compound	system	method	remark	result
the reaction SiH3CH3* → CH3* + SiH3* on Si-terminated Mo3Si(110) precovered with 5.9 I per nm²	1.35 nm² cell	rev-vdW-DF2	the layer rearranges into a higher form than its reference, and a lower one may exist	stretched C-Si bond length in the TS geometry (bond breaking) 2.30 angstrom; magnitude of the imaginary frequency at the transition state in the rigid-slab approximation 134 cm-1; net adsorbate charge at the transition state from Bader analysis -0.65 e; change in forward activation energy on including zero-point energy -0.04 eV
pristine Pd(111)	surface Pd atom (bonded to 9 Pd, and to C and Mo of the adsorbate; level with the adsorbate-free surface's top heavy atom; one of 2 alike) beside reacted Mo(CO)6 (split into C5MoO5 (on Pd) and CO (on Pd)), coverage 0.95 per nm²	RPBE ΔSCF on r²SCAN+rVV10 geometries	its lab check passed, but had no case like this; other products may be lower	BE(Pd 3d5/2) relative to the Fermi edge with single-line experimental calibration 335.57 eV; Pd 3d5/2 core-level shift with respect to the substrate line 0.48 eV
an adlayer of atomic N on Al/Ru-terminated RuAl(110)	1.01 nm² cell	RPBE//rev-vdW-DF2	not checked against measurements; the surface itself rearranges; at best metastable in rev-vdW-DF2; may be far too high, as forms that rebuild the surface were set aside	average formation energy per adsorbed species at 13.8 per square nanometre, relative to N<sub>2</sub> in the gas phase 0.43 eV
zinc blende GaN with Sr on 16.7% of the cation sites and Ti on 16.7% of the cation sites	stress-free, one quasi-random Ga32Sr8Ti8N48 cell	DFT (r2SCAN)	the same calculation in HSE06 missed its lab check	computed band gap (counting any defect levels) 1.84 eV